At the PET-MAD-S 1.6 (machine-learned potential) level, a neutral N interstitial in HfTa2Si6 (space group C222) (36-atom cell, from the pure elements) shows a ΔEf of 0.38 eV.
According to GGA-PBEsol, Te replacing Se (6-fold site) in Bi2Se (space group P-3m1) (1-in-12 replacement) has a lattice parameter along the a axis of 4.196 Å, a c-axis lattice parameter of 23.91 Å, an average nearest-neighbor distance at the 6-coordinate dopant site of 3.207 Å and a change in cell volume per atom of 0.948 %.
At the GGA-PBE level, the VTiSi4(110) surface (space group F222) (thickness t = 8.1 Å) shows a work function Φ of 4.13 eV.
At the PET-OMat-S (machine-learned potential) level, a neutral Ca vacancy in Ag3Ca3PAs2 (space group P3) (pure-element reservoirs, 27-atom supercell) shows a ΔEf of 3.30 eV.